Calculated properties

WTiSi4 in No. 22, (110)-oriented surface, slab thickness = 4.0 Å by DFT-PBEsol -> surface energy 2.5 J/m²
PtNi2, (110) film, about 8 Å thick ({100} on the underlying cubic axes), with Fe for the outermost Pt by DFT (LDA) -> net magnetization 1.0 μB/atom
CoTe2 in Pnnm, Zn substituting for Co, 1 in 8 by DFT-PBEsol -> electronic DOS in a window of about ±0.4 eV centered on the Fermi energy 0.670 states/eV per atom
CuInO2 in R3m, (11-20) surface, 7.0 Å film by PET-MAD-S 1.6 (machine-learned potential) -> surface energy 0.8 J/m²
PbCdCs2Br6 in No. 123 by DFT-PBEsol -> CsPbBr3–CsCdBr3 mixing energy (Pm-3m endmembers as reference) 1.909 meV per atom
Al5GaN6 in No. 8, substitutional C on the N site (site 2 of 6), site fraction 1/18 by DFT-PBE -> net μ_spin per cell 0.998 μ_B, maximum local spin moment 0.283 μ_B
ReTiSi in No. 157 by DFT-PBEsol -> electronic DOS in a window of about ±0.4 eV centered on the Fermi energy 0.274 states/eV per atom
MnCd3Te4 in No. 25, substitutional I on the Te site (next to 3 Cd and 1 Mn), site fraction 1/16 by DFT-r2SCAN -> unit cell dimension a 4.620 Å, length of lattice vector b 9.243 Å, unit cell dimension c 6.520 Å, average distance from the impurity site to the 4 nearest atoms 3.051 Å, change in average atomic volume 1.570 %